## W(110) (clean surface), reaction WF6 → WF5* + F* at a full inhibitor layer of acetic acid (bound by AcOH → C2H3O2* + ½ H2; 7.4 per nm²), 1.48 nm² slab cell, gas phase at 10 Pa
transition-state theory on rev-vdW-DF2//r2SCAN+rVV10 results
remark: not checked against measurements; from a constrained structure, not a true saddle; the inhibitors move aside, over an unknown barrier; the top may be a constrained point on the way into the layer; with estimated vibrations
log k_b (base 10, backward reaction, s⁻¹) at 400 °C: -2.6

## bare TiN(100), reaction RuO4 → RuO3* + O* at a full inhibitor layer of CF3COOH (bound by CF3COOH → C2O2F3* + ½ H2; 5.6 per nm²), 1.78 nm² cell, gas at 10 Pa
transition-state theory on rev-vdW-DF2//r2SCAN+rVV10 results
remark: not checked against measurements; from a constrained structure, not a true saddle; other bonds change too; the inhibitors move aside, over an unknown barrier; the top is only an upper limit; the top may be a constrained point on the way into the layer; with estimated vibrations
log k_b (base 10, backward reaction, s⁻¹) at 250 °C: -0.8